Computed values

CuO [C2/c], temperature: 100 | r²SCAN+U | r2SCAN+U BTE 4ph share of heat-carrying phonon scattering at T = 100 K 1.6 % | mean free path at which the normalized cumulative κ_ph reaches 0.5 at 100 K in r²SCAN+U BTE calculations 568.0 nm